DFT results

According to optB88-vdW on rev-vdW-DF2 geometries, an ordered monolayer of the phosphonic acid C6H7O3P (R-PO(OH)2 → RPO3* + H2, R = phenyl) on bare (111)-oriented copper surface (2-molecule cell, 4.55 molecules/nm²) (remark: not checked against measurements) has a per-molecule reaction energy ΔE$_{r}$ (from the uncoated surface and gaseous reactant, ΔE$_{r}$ < 0 favorable) of -1.38 eV. At the optB88-vdW on rev-vdW-DF2 geometries level, an ordered monolayer of the phosphonic acid C11H25O4P (R-PO(OH)2 → RPO3H* + H*, R = 11-hydroxyundecyl, H* on a surface anion) on bare monoclinic HfO2(-111) (4.58 molecules per nm², 2 per cell) (remark: not checked against measurements; a proton has passed between the heads, so the equation gives their average form) shows a per-molecule reaction energy ΔE$_{r}$ (from the uncoated surface and gaseous reactant, ΔE$_{r}$ < 0 favorable) of -4.09 eV.